According to r2SCAN+U shifted to the HSE06 gap, KNa2FeO3 (Pnma) has a RI (long-wavelength limit) of 1.75, a high-frequency dielectric constant of 3.05, a refractive index n (λ = 589 nm) of 1.80, an optical birefringence (λ → ∞) of 0.042, a birefringence value (Δn) at λ = 589 nm of 0.045 and an Abbe value of 21.
According to r2SCAN shifted to the HSE06 gap, Ti3Pt4As4 (I-42m) has a RI (long-wavelength limit) of 3.98, a high-frequency dielectric constant of 15.8, a refractive index n (λ = 589 nm) of 5.30, an optical birefringence (λ → ∞) of 0.082, a birefringence value (Δn) at λ = 589 nm of 0.149 and an E_onset (direct absorption, α = 1/μm) of 1.82 eV.
At the r2SCAN shifted to the HSE06 gap level, KAgCO3 (Ibca) shows a RI (long-wavelength limit) of 1.81, a high-frequency dielectric constant of 3.27, a refractive index n (λ = 589 nm) of 1.85, an optical birefringence (λ → ∞) of 0.070, a birefringence value (Δn) at λ = 589 nm of 0.069 and an Abbe value of 25.
According to r2SCAN shifted to the HSE06 gap, KTl2PaF8 (I-4m2) has a RI (long-wavelength limit) of 1.68, a high-frequency dielectric constant of 2.81, a refractive index n (λ = 589 nm) of 1.71, an optical birefringence (λ → ∞) of 0.006, a birefringence value (Δn) at λ = 589 nm of 0.007 and an Abbe value of 31.
At the r2SCAN shifted to the HSE06 gap level, Sr3Co(CN)3 (P63/m) shows a RI (long-wavelength limit) of 2.53, a high-frequency dielectric constant of 6.38, a refractive index n (λ = 589 nm) of 3.11, an optical birefringence (λ → ∞) of 0.528, a birefringence value (Δn) at λ = 589 nm of 0.962 and an E_onset (direct absorption, α = 1/μm) of 2.29 eV.
According to r2SCAN+U shifted to the HSE06 gap, Sr2GdUO6 (Fm-3m) has a RI (long-wavelength limit) of 1.98, a high-frequency dielectric constant of 3.90, a refractive index n (λ = 589 nm) of 2.02, an Abbe value of 31, an E_onset (direct absorption, α = 1/μm) of 4.99 eV and a calculated energy difference ΔE (absorption onset minus band gap) of 1.70 eV.
At the r2SCAN shifted to the HSE06 gap level, LaAg(SeO4)2 (P-3m1) shows a RI (long-wavelength limit) of 1.73, a high-frequency dielectric constant of 2.98, a refractive index n (λ = 589 nm) of 1.75, an optical birefringence (λ → ∞) of 0.054, a birefringence value (Δn) at λ = 589 nm of 0.055 and an Abbe value of 46.
According to r2SCAN+rVV10 shifted to the HSE06 gap, C36H38 (P-1) has a RI (long-wavelength limit) of 1.83, a high-frequency dielectric constant of 3.33, a refractive index n (λ = 589 nm) of 1.92, an optical birefringence (λ → ∞) of 0.505, a birefringence value (Δn) at λ = 589 nm of 0.691 and an E_onset (direct absorption, α = 1/μm) of 3.36 eV.
According to r2SCAN+rVV10 shifted to the HSE06 gap, Cs2KNpCl6 (R-3m) has a RI (long-wavelength limit) of 1.60, a high-frequency dielectric constant of 2.57, a refractive index n (λ = 589 nm) of 1.62, an optical birefringence (λ → ∞) of 0.022, a birefringence value (Δn) at λ = 589 nm of 0.027 and an Abbe value of 43.
According to r2SCAN+rVV10 shifted to the HSE06 gap, Ba(NH3)2S2 (P-1) has a RI (long-wavelength limit) of 1.90, a high-frequency dielectric constant of 3.63, a refractive index n (λ = 589 nm) of 1.96, an optical birefringence (λ → ∞) of 0.145, a birefringence value (Δn) at λ = 589 nm of 0.158 and an Abbe value of 24.
At the r2SCAN shifted to the HSE06 gap level, SrBi2O4 (I41) shows a RI (long-wavelength limit) of 2.15, a high-frequency dielectric constant of 4.62, a refractive index n (λ = 589 nm) of 2.24, an optical birefringence (λ → ∞) of 0.038, a birefringence value (Δn) at λ = 589 nm of 0.053 and an Abbe value of 17.
According to r2SCAN+rVV10 shifted to the HSE06 gap, CsRb2BP2 (C2/c) has a RI (long-wavelength limit) of 2.16, a high-frequency dielectric constant of 4.65, a refractive index n (λ = 589 nm) of 2.39, an optical birefringence (λ → ∞) of 0.558, a birefringence value (Δn) at λ = 589 nm of 0.880 and an E_onset (direct absorption, α = 1/μm) of 2.77 eV.
According to r2SCAN+rVV10 shifted to the HSE06 gap, wurtzite aluminium antimonide (P63mc) has a RI (long-wavelength limit) of 3.14, a high-frequency dielectric constant of 9.86, a refractive index n (λ = 589 nm) of 3.64, an optical birefringence (λ → ∞) of 0.059, a birefringence value (Δn) at λ = 589 nm of 0.094 and an E_onset (direct absorption, α = 1/μm) of 2.43 eV. Measurements on AlSb (zincblende, F-43m) find a refractive index of 3.4 (300 K) and an electronic permittivity of 9.88 (300 K).
At the r2SCAN shifted to the HSE06 gap level, LaAg3S3 (R-3) shows a RI (long-wavelength limit) of 2.58, a high-frequency dielectric constant of 6.64, a refractive index n (λ = 589 nm) of 2.82, an optical birefringence (λ → ∞) of 0.044, a birefringence value (Δn) at λ = 589 nm of 0.073 and an E_onset (direct absorption, α = 1/μm) of 2.32 eV.
At the r2SCAN+rVV10 shifted to the HSE06 gap level, Mo(PO4)2 (P-3m1) shows a RI (long-wavelength limit) of 2.32, a high-frequency dielectric constant of 5.38, a refractive index n (λ = 589 nm) of 2.68, an optical birefringence (λ → ∞) of 0.052, a birefringence value (Δn) at λ = 589 nm of 0.151 and an E_onset (direct absorption, α = 1/μm) of 2.24 eV.
At the r2SCAN shifted to the HSE06 gap level, KPaVO5 (C2/c) shows a RI (long-wavelength limit) of 2.01, a high-frequency dielectric constant of 4.05, a refractive index n (λ = 589 nm) of 2.22, an optical birefringence (λ → ∞) of 0.146, a birefringence value (Δn) at λ = 589 nm of 0.329 and an E_onset (direct absorption, α = 1/μm) of 2.46 eV.
According to r2SCAN shifted to the HSE06 gap, Ca6Sn2O (Fm-3m) has a RI (long-wavelength limit) of 3.87, a high-frequency dielectric constant of 15.0, a refractive index n (λ = 589 nm) of 3.44, an E_onset (direct absorption, α = 1/μm) of 0.79 eV, a calculated energy difference ΔE (absorption onset minus band gap) of 0.14 eV and an E_onset (direct absorption, α = 10/μm) of 1.13 eV.
At the r2SCAN shifted to the HSE06 gap level, AgCuP2O6 (C2/c) shows a RI (long-wavelength limit) of 1.73, a high-frequency dielectric constant of 2.99, a refractive index n (λ = 589 nm) of 1.75, an optical birefringence (λ → ∞) of 0.021, a birefringence value (Δn) at λ = 589 nm of 0.025 and an Abbe value of 39.
According to r2SCAN+rVV10 shifted to the HSE06 gap, RbBiTe2 (R-3m) has a RI (long-wavelength limit) of 3.28, a high-frequency dielectric constant of 10.7, a refractive index n (λ = 589 nm) of 4.65, an optical birefringence (λ → ∞) of 0.422, a birefringence value (Δn) at λ = 589 nm of 1.362 and an E_onset (direct absorption, α = 1/μm) of 1.87 eV.
At the r2SCAN shifted to the HSE06 gap level, Sr2Zn2As3 (C2/m) shows a RI (long-wavelength limit) of 3.25, a high-frequency dielectric constant of 10.6, a refractive index n (λ = 589 nm) of 3.51, an optical birefringence (λ → ∞) of 0.212, a birefringence value (Δn) at λ = 589 nm of 0.446 and an E_onset (direct absorption, α = 1/μm) of 1.21 eV.
According to r2SCAN+U+rVV10 shifted to the HSE06 gap, ScCrCl6 (C2) has a RI (long-wavelength limit) of 1.90, a high-frequency dielectric constant of 3.63, a refractive index n (λ = 589 nm) of 1.96, an optical birefringence (λ → ∞) of 0.055, a birefringence value (Δn) at λ = 589 nm of 0.064 and an Abbe value of 24.
According to r2SCAN shifted to the HSE06 gap + SOC, Cs2RbTaPo4 (I-42m) has a RI (long-wavelength limit) of 2.44, a high-frequency dielectric constant of 5.96, a refractive index n (λ = 589 nm) of 2.87, an optical birefringence (λ → ∞) of 0.024, a birefringence value (Δn) at λ = 589 nm of 0.031 and an E_onset (direct absorption, α = 1/μm) of 1.40 eV.
At the r2SCAN+rVV10 shifted to the HSE06 gap level, Rb3PrSm2Te6 (C2/m) shows a RI (long-wavelength limit) of 2.48, a high-frequency dielectric constant of 6.16, a refractive index n (λ = 589 nm) of 2.81, an optical birefringence (λ → ∞) of 0.168, a birefringence value (Δn) at λ = 589 nm of 0.316 and an E_onset (direct absorption, α = 1/μm) of 2.67 eV.
At the r2SCAN+rVV10 shifted to the HSE06 gap level, C4H12AgNSe5 (Cc) shows a RI (long-wavelength limit) of 2.17, a high-frequency dielectric constant of 4.69, a refractive index n (λ = 589 nm) of 2.48, an optical birefringence (λ → ∞) of 0.238, a birefringence value (Δn) at λ = 589 nm of 0.682 and an E_onset (direct absorption, α = 1/μm) of 2.00 eV.